{"compound": "surface reaction SiN(ads) → N(ads) + Si(ads) on Rh(111)", "method": "r2SCAN+rVV10//rev-vdW-DF2", "remark": "not checked against measurements; the slab's lower magnetic state isn't used", "ΔEr (each adsorbed species calculated separately) [eV]": -0.66}
{"compound": "elementary step *HCN → *CN + *H on the Si/Ti-terminated (131) facet of TiSi2 (C54 structure, a < b < c)", "method": "RPBE//rev-vdW-DF2", "transition-state level on the energy profile, with the gas-phase reactant as zero [eV]": -0.65}
{"compound": "gaseous molybdenum hexafluoride (MoF6)", "system": "Mo atom (bonded to 6 F), free molecule", "method": "RPBE ΔSCF on r2SCAN+rVV10 geometries", "remark": "its lab check passed, but lacked some of these elements; its calibration, in a metal, may not carry over; functionals disagree widely; less sure for a transition metal in a compound", "EB(Mo 3d5/2) (E_vac = 0, calibrated to one experimental line) [eV]": 242.92}
{"compound": "gas-phase dissociation CH3CO → CMe + O", "system": "parent molecule: acetyl radical", "method": "CCSD(T)//ωB97X-D3(BJ)", "remark": "not checked against measurements", "bond dissociation energy at 0 K [eV]": 7.75}